Calculated properties

We ran PBEsol, with the gap widened to HSE06's on half-Heusler niobium iron antimonide (carriers: electrons) and found that its electronic dielectric constant with a scissor shift to the HSE06 band gap is 19.0 and its static dielectric constant ε0 with a scissor correction to the HSE06 gap is 37.4. We ran PBEsol, with the gap widened to HSE06's on CuAlTeSe (P222_1) (carriers: electrons) and found that its electronic dielectric constant with a scissor shift to the HSE06 band gap is 7.4 and its static dielectric constant ε0 with a scissor correction to the HSE06 gap is 9.3. When ZnIn2SnP4 (I-42m) is calculated with PBEsol, with the gap widened to HSE06's, the electronic dielectric constant with a scissor shift to the HSE06 band gap is 9.8 and the static dielectric constant ε0 with a scissor correction to the HSE06 gap is 12.4.